Relaxed structures from a DFT study of these cases:
- an O vacancy with 2 N in place of 2 O beside it near the interface of Al2SiO5 on GaN(0001)
- an O vacancy near the interface of Al2SiO5 on GaN(0001)

They can include metastable forms and reference structures, such as a clean host or a free molecule. Learned potentials proposed many of the starting structures, and made any amorphous part.

A periodic cell (Al30Ga75H4N77O73Si15, charge +5, net moment 1 μB), relaxed in HSE06:
274
Lattice="11.4785 0 0 -0.4415 11.47 0 0.5053 -0.5656 23.5528" pbc="T T T"
N 3.583 0.931 0.016
N 0.469 1.657 0.014
N 4.958 6.281 0.038
N 0.975 10.142 0.045
N 2.769 3.937 0.054
N 8.09 5.553 0.084
N 10.268 7.848 0.078
N 7.217 8.581 0.07
N 9.362 10.869 0.063
Ga 8.453 0.735 0.427
Ga 5.378 1.451 0.512
Ga 10.689 2.978 0.62
Ga 7.659 3.738 0.582
Ga 1.438 5.284 0.645
Ga 9.891 6.016 0.636
Ga 3.607 7.546 0.579
Ga 5.851 9.833 0.589
Ga 2.787 10.566 0.62
Ga 2.228 2.181 0.678
Ga 4.495 4.552 0.691
Ga 6.702 6.82 0.67
Ga 0.565 8.34 0.686
Ga 8.92 9.085 0.729
Ga -0.352 11.388 0.707
N 8.478 0.713 2.445
N 5.408 1.463 2.479
N 7.62 3.745 2.526
N 2.303 2.206 2.607
N 10.696 2.985 2.577
N 4.526 4.506 2.613
N 1.45 5.285 2.591
N 9.844 6.043 2.588
N 6.737 6.808 2.618
N 3.632 7.57 2.57
N 0.57 8.344 2.617
N 5.86 9.892 2.552
N 2.763 10.635 2.574
N -0.339 11.394 2.631
N 8.954 9.11 2.651
Ga 6.738 0.202 3.173
Ga 3.656 0.941 3.209
Ga 8.932 2.467 3.191
Ga 5.862 3.232 3.196
Ga 2.762 3.994 3.238
Ga 11.159 4.764 3.227
Ga 8.071 5.532 3.214
Ga 4.965 6.305 3.225
Ga 1.895 7.066 3.248
Ga 7.17 8.6 3.228
Ga 4.091 9.356 3.196
Ga 1.008 10.132 3.249
Ga 9.356 10.917 3.217
Ga 0.54 1.711 3.251
Ga 10.284 7.825 3.251
N 6.744 0.211 5.144
N 3.66 0.963 5.167
N 0.562 1.725 5.201
N 8.946 2.487 5.156
N 5.869 3.254 5.152
N 2.775 4.008 5.19
N 11.167 4.777 5.181
N 8.077 5.536 5.171
N 4.978 6.305 5.179
N 1.895 7.078 5.195
N 10.291 7.84 5.199
N 7.178 8.606 5.181
N 4.091 9.376 5.158
N 1.011 10.149 5.196
N 9.381 10.922 5.174
Ga 11.593 -0.057 5.832
Ga 8.5 0.719 5.823
Ga 5.415 1.486 5.808
Ga 2.331 2.231 5.836
Ga 10.709 3 5.814
Ga 7.624 3.762 5.815
Ga 4.542 4.526 5.822
Ga 1.455 5.294 5.819
Ga 9.837 6.055 5.816
Ga 6.743 6.815 5.81
Ga 3.667 7.596 5.816
Ga 0.581 8.37 5.833
Ga 8.949 9.129 5.793
Ga 5.849 9.894 5.795
Ga 2.777 10.656 5.833
N 8.971 9.128 7.741
N 5.856 9.895 7.747
N 11.604 -0.051 7.799
N 8.518 0.726 7.791
N 5.415 1.511 7.761
N 2.336 2.239 7.804
N 10.726 3.008 7.775
N 7.634 3.768 7.783
N 4.556 4.529 7.787
N 1.474 5.304 7.768
N 9.854 6.059 7.775
N 6.761 6.807 7.769
N 3.69 7.594 7.76
N 0.61 8.394 7.787
N 2.787 10.672 7.799
Ga 7.2 8.611 8.345
Ga 6.72 0.217 8.354
Ga 3.679 0.978 8.447
Ga 0.565 1.733 8.413
Ga 8.97 2.519 8.413
Ga 5.878 3.269 8.448
Ga 2.793 4.03 8.415
Ga 11.197 4.788 8.379
Ga 8.09 5.545 8.407
Ga 4.991 6.313 8.423
Ga 1.934 7.093 8.39
Ga 10.315 7.863 8.354
Ga 4.096 9.368 8.426
Ga 9.397 10.893 8.405
Ga 1.032 10.182 8.461
N 6.696 0.237 10.29
N 11.229 4.794 10.35
N 1.958 7.106 10.324
N 10.362 7.864 10.293
N 7.203 8.606 10.273
N 3.688 1.011 10.427
N 0.55 1.746 10.399
N 8.991 2.54 10.415
N 2.793 4.043 10.391
N 8.13 5.544 10.416
N 5.004 6.302 10.395
N 4.089 9.365 10.383
N 9.372 10.89 10.392
N 5.898 3.288 10.453
N 1.029 10.237 10.485
Ga 8.457 0.721 10.822
Ga 9.932 6.099 10.845
Ga 1.507 5.359 10.95
Ga 6.762 6.853 10.911
Ga 0.64 8.384 10.909
Ga 5.88 9.891 10.862
Ga 11.538 -0.013 11.024
Ga 2.321 2.262 10.955
Ga 10.759 3.053 11
Ga 4.542 4.553 11.049
Ga 8.958 9.056 10.982
Ga 5.453 1.491 11.066
Ga 7.655 3.777 11.06
Ga 3.698 7.593 11.096
Ga 2.856 10.682 11.101
H 9.051 8.702 12.485
O 5.979 9.933 12.646
O 8.2 0.841 12.651
O 1.021 8.282 12.714
O 10.048 5.939 12.796
O 6.984 6.719 12.759
O 2.212 2.205 12.858
O 4.276 4.212 12.934
O 1.349 5.529 12.859
O 3.718 7.243 12.9
O 3.365 10.895 12.877
O 11.085 0.479 12.953
O 5.515 1.772 13.008
O 11.114 3.272 12.954
N 7.733 3.487 13.348
Al 11.332 4.938 13.531
Al 8.509 6.252 13.508
Al 0.579 1.881 13.607
Al 3.905 2.38 13.649
Al 9.467 0.188 13.68
Al 2.316 6.749 13.753
Al 7.114 1.504 13.894
N 8.171 4.374 14.09
Si 0.618 8.93 14.125
Si 6.485 10.068 14.108
O 8.161 10.123 14.063
O 1.341 10.366 14.312
Al 6.341 7.246 14.387
Si 2.828 11.034 14.358
Si 4.405 4.85 14.458
O 10.566 9.047 14.464
O 3.285 1.143 14.829
O 5.675 5.721 14.843
O 8.193 7.399 14.778
O 6.445 -0.046 14.936
O 8.812 1.151 14.995
O 1.27 7.635 14.999
O 5.973 8.823 14.989
O 3.075 5.611 15.05
Al 8.992 8.929 15.126
O 4.276 3.357 15.172
O 11.342 5.129 15.329
O 0.3 1.829 15.38
O 3.521 10.384 15.731
Si 8.383 4.158 15.924
O 6.985 3.327 16.147
Al 0.343 6.667 16.224
O 9.631 3.175 16.307
O 1.894 3.493 16.418
Al 3.375 2.288 16.539
Al 11.569 3.608 16.463
O 8.609 5.579 16.52
O 8.766 9.838 16.559
Al 5.098 10.972 16.584
Al 0.779 0.706 16.688
Al 9.325 1.407 16.654
O 0.644 10.428 16.707
O 5.205 1.363 16.775
Al 2.831 4.955 16.892
O 10.998 7.928 17.11
Si 6.46 2.251 17.216
O 2.44 0.899 17.296
Al 2.483 10.554 17.295
O 1.475 6.058 17.37
O 10.748 0.857 17.614
O 7.749 1.298 17.551
O 3.804 6.335 17.666
O 6.356 10.009 17.738
O 3.886 3.608 17.841
Si 0.223 9.221 17.76
O 6.467 6.21 17.912
O 1.871 8.876 17.982
Si 8.01 9.619 17.959
Al 8.193 6.365 18.091
O 4.038 10.651 18.12
O 11.236 3.845 18.193
Al 2.39 7.217 18.42
O 8.217 8.101 18.443
Si 5.119 6.567 18.623
O 6.321 2.805 18.76
O 8.505 10.81 18.936
O 11.093 9.98 19.007
O 9.04 5.167 19.087
Al 5.159 9.75 19.098
Al 10.533 -0.09 19.229
Si 10.014 3.918 19.227
O 4.745 8.049 19.16
O 9.238 2.435 19.329
Al 4.887 3.731 19.272
Al 7.652 1.655 19.439
O 4.971 5.395 19.792
O 2.08 6.922 20.032
O 6.923 0.321 20.256
O 10.724 0.852 20.825
O 10.527 3.73 20.855
O 5.303 9.898 20.913
O 4.799 2.954 21.004
O 1.739 -0.41 21.238
O 7.72 2.367 21.192
O 1.569 2.531 21.303
O 2.362 4.737 21.337
O 9.371 7.25 21.317
O 6.279 7.477 21.347
O 7.923 9.755 21.342
Al 9.573 2.217 21.358
O 2.883 9.009 21.381
O 6.727 4.628 21.479
O 0.385 6.063 21.536
Si 2.332 6.388 21.532
O 0.185 8.656 21.459
Si 6.66 10.721 21.451
Al 0.577 4.233 21.644
Al 5.556 5.911 21.625
O 3.968 6.727 21.641
Al 4.545 8.435 21.641
Al 0.862 0.975 21.68
Al 7.883 8.058 21.724
Si 6.404 3.121 21.798
Al 3.128 3.233 21.781
Si 1.482 9.582 21.819
Si 10.857 7.314 21.874
H 4.02 0.296 22.553
H 8.55 5.045 22.618
H 9.896 10.207 22.6
N 7.136 -0.363 23.23
N 9.471 1.961 23.311
N 2.287 6.513 23.44
N 6.31 2.711 23.466
N 11.698 4.155 23.517
N 4.616 8.761 23.544

A periodic cell (Al30Ga75H4N75O76Si15), relaxed in r2SCAN:
275
Lattice="11.4785 0 0 -0.4415 11.47 0 0.5053 -0.5656 23.5528" pbc="T T T"
N 0.501 1.684 0.016
N 2.811 3.962 0.019
N 1.031 10.163 0.032
N 9.407 10.888 0.028
N 8.139 5.573 0.057
N 10.337 7.861 0.085
Ga 8.489 0.75 0.409
Ga 5.424 1.479 0.463
Ga 3.658 7.585 0.544
Ga 5.919 9.831 0.508
Ga 10.708 3.001 0.606
Ga 7.686 3.763 0.554
Ga 1.484 5.308 0.63
Ga 9.932 6.031 0.621
Ga 6.756 6.881 0.598
Ga 8.919 9.088 0.647
Ga 2.841 10.591 0.6
Ga 2.264 2.212 0.654
Ga 4.533 4.598 0.658
Ga 0.62 8.363 0.684
Ga -0.317 11.4 0.686
N 8.482 0.721 2.416
N 5.41 1.478 2.435
N 7.62 3.761 2.495
N 3.635 7.593 2.536
N 5.861 9.907 2.498
N 2.771 10.652 2.549
N 2.307 2.222 2.579
N 10.698 2.998 2.555
N 4.527 4.529 2.579
N 1.458 5.304 2.568
N 9.85 6.057 2.566
N 6.742 6.827 2.568
N 0.581 8.361 2.605
N 8.959 9.124 2.593
N -0.334 11.405 2.606
Ga 6.733 0.209 3.135
Ga 3.657 0.957 3.186
Ga 0.538 1.723 3.228
Ga 8.927 2.478 3.16
Ga 5.855 3.247 3.16
Ga 2.763 4.011 3.213
Ga 11.16 4.78 3.204
Ga 8.063 5.554 3.178
Ga 4.97 6.332 3.186
Ga 1.901 7.084 3.232
Ga 10.278 7.85 3.217
Ga 7.172 8.622 3.177
Ga 4.101 9.375 3.171
Ga 1.012 10.148 3.235
Ga 9.354 10.92 3.184
N 6.712 0.211 5.103
N 3.625 0.963 5.142
N 8.918 2.486 5.112
N 5.829 3.252 5.113
N 11.139 4.778 5.146
N 8.041 5.545 5.131
N 4.94 6.317 5.137
N 7.148 8.62 5.136
N 4.064 9.38 5.136
N 9.353 10.923 5.138
N 0.533 1.725 5.173
N 2.737 4.01 5.156
N 1.861 7.082 5.172
N 10.257 7.854 5.163
N 0.982 10.151 5.178
Ga 11.559 -0.059 5.814
Ga 8.469 0.715 5.785
Ga 5.386 1.476 5.779
Ga 2.299 2.232 5.818
Ga 10.677 2.999 5.786
Ga 7.593 3.757 5.765
Ga 4.503 4.533 5.778
Ga 1.421 5.294 5.798
Ga 9.811 6.06 5.769
Ga 6.706 6.829 5.765
Ga 3.63 7.596 5.798
Ga 0.544 8.367 5.818
Ga 8.914 9.131 5.775
Ga 5.824 9.895 5.778
Ga 2.748 10.649 5.818
N 8.458 0.717 7.735
N 5.353 1.481 7.729
N 10.66 2.998 7.734
N 7.571 3.751 7.715
N 4.468 4.53 7.729
N 1.401 5.297 7.737
N 9.8 6.06 7.709
N 6.679 6.824 7.714
N 3.604 7.588 7.741
N 8.901 9.133 7.724
N 5.799 9.895 7.734
N 11.539 -0.06 7.774
N 2.27 2.233 7.783
N 0.535 8.382 7.768
N 2.721 10.647 7.782
Ga 8.021 5.55 8.309
Ga 10.232 7.854 8.345
Ga 6.685 0.215 8.364
Ga 3.604 0.957 8.422
Ga 0.486 1.725 8.409
Ga 8.902 2.496 8.394
Ga 5.791 3.268 8.367
Ga 2.707 4.034 8.415
Ga 11.119 4.779 8.365
Ga 4.91 6.308 8.389
Ga 1.844 7.075 8.401
Ga 7.133 8.611 8.355
Ga 4.042 9.352 8.421
Ga 9.322 10.906 8.412
Ga 0.953 10.166 8.457
N 8.021 5.553 10.233
N 6.661 0.235 10.3
N 5.76 3.282 10.312
N 11.108 4.769 10.303
N 4.882 6.289 10.343
N 1.812 7.067 10.331
N 10.229 7.85 10.273
N 7.115 8.598 10.295
N 3.579 0.957 10.398
N 0.444 1.728 10.373
N 8.891 2.509 10.362
N 2.664 4.041 10.383
N 4.025 9.318 10.374
N 9.278 10.912 10.374
N 0.925 10.2 10.463
Ga 9.79 6.071 10.838
Ga 2.213 2.243 10.928
Ga 7.537 3.805 10.884
Ga 6.67 6.804 10.853
Ga 0.499 8.354 10.928
Ga 5.798 9.887 10.922
Ga 8.4 0.729 10.989
Ga 5.354 1.488 10.957
Ga 10.64 3.042 11.027
Ga 4.438 4.534 11.02
Ga 8.877 9.078 10.997
Ga 11.446 -0.029 11.067
Ga 1.332 5.323 11.052
Ga 3.558 7.537 11.096
Ga 2.754 10.613 11.074
H 9.074 8.993 12.509
O 6.779 6.429 12.635
O 7.497 3.804 12.744
O 9.742 5.775 12.659
O 0.714 8.211 12.733
O 6.039 10.209 12.657
O 5.407 1.789 12.827
O 2.115 2.132 12.804
O 3.225 10.463 12.845
O 11.053 0.364 12.943
O 8.3 0.984 12.888
O 10.978 3.165 12.933
O 4.109 4.151 12.873
O 1.001 5.429 12.934
O 3.424 7.059 12.854
Al 8.154 5.468 13.436
Al 7.074 2.208 13.486
Al 0.488 1.829 13.606
Al 3.802 2.251 13.591
Al 10.876 4.812 13.723
Al 2.072 6.561 13.817
Al 9.452 -0.004 13.899
Si 0.41 8.794 14.194
Si 6.357 9.952 14.182
Al 6.276 7.004 14.256
O 8.035 9.931 14.268
Si 2.701 10.809 14.305
Si 4.276 4.737 14.402
O 1.171 10.225 14.363
O 3.317 0.907 14.619
O 9.11 4.519 14.617
O 8.023 6.965 14.629
O 5.761 8.553 14.697
O 10.384 8.838 14.654
O 5.601 5.503 14.801
O 4.107 3.247 15.101
O 3.004 5.544 15.065
O 1.11 7.531 15.055
Al 8.759 8.494 15.127
O 6.371 -0.359 15.19
O 7.096 2.265 15.166
O 0.566 1.953 15.368
O 9.843 0.452 15.476
O 11.507 5.054 15.471
O 3.389 10.296 15.749
Si 8.882 4.436 16.215
Al 0.213 6.605 16.434
Al 5.271 -0.142 16.45
Al 0.868 0.745 16.625
O 9.872 3.135 16.564
Al 0.218 3.607 16.63
Al 3.494 2.446 16.719
Si 6.768 2.464 16.746
O 1.981 3.543 16.699
O 5.242 1.638 16.783
O 7.417 4.025 16.791
O 8.534 8.698 16.811
O 0.674 10.461 16.826
Al 9.55 1.364 16.869
Al 2.882 5.075 16.941
O 9.355 5.862 16.867
O 2.571 0.938 17.229
Al 2.509 10.59 17.315
O 1.598 6.201 17.441
O 11.125 7.955 17.424
O 7.867 1.403 17.474
O 3.972 6.456 17.582
O 11.09 1.066 17.839
O 4.009 3.821 17.858
O 6.69 6.618 17.916
Si 0.355 9.273 17.937
O 2.022 8.992 18.101
O 6.543 9.776 18.108
O 4.14 10.782 18.061
Si 8.099 9.394 18.178
Al 8.426 6.52 18.267
O 11.333 4.06 18.386
Al 2.595 7.34 18.453
Si 5.263 6.722 18.565
O 8.851 10.775 18.56
O 6.386 2.833 18.694
Al 5.168 9.811 19.09
Al 10.724 -0.027 19.246
Al 5.104 3.835 19.196
O 4.608 8.118 19.197
O 8.374 8.11 19.241
O 11.315 10.052 19.218
Al 7.649 1.789 19.288
Si 10.047 3.989 19.332
O 8.988 5.182 19.314
O 9.311 2.468 19.375
O 5.168 5.518 19.712
O 2.128 6.976 20.034
O 7.22 0.352 20.168
O 10.764 0.859 20.876
O 5.379 10.016 20.902
O 4.872 3.049 20.979
O 10.546 3.738 20.961
Al 8.029 8.1 21.134
O 7.739 2.419 21.189
O 6.335 7.567 21.233
O 1.805 -0.355 21.274
Al 9.564 2.211 21.334
O 1.631 2.553 21.292
O 2.439 4.76 21.302
O 2.961 9.11 21.335
O 8.073 9.842 21.286
O 9.477 7.162 21.364
Si 6.792 10.789 21.388
O 6.799 4.702 21.485
O 0.471 6.06 21.537
Si 2.399 6.404 21.506
O 0.267 8.653 21.471
Al 0.64 4.235 21.632
Al 5.637 5.992 21.564
O 4.032 6.775 21.608
Al 4.614 8.5 21.571
Al 0.897 1.015 21.696
Al 3.208 3.263 21.735
Si 6.452 3.19 21.774
Si 1.545 9.617 21.807
Si 10.95 7.304 21.893
H 4.042 0.308 22.517
H 8.619 5.074 22.589
H 9.919 10.242 22.561
N 7.199 -0.322 23.176
N 9.497 1.975 23.303
N 6.338 2.754 23.443
N 2.344 6.539 23.418
N 4.126 0.394 23.532
N 11.753 4.171 23.511
N 5.505 5.758 23.545
N 7.757 8.039 23.511
N 4.66 8.796 23.492
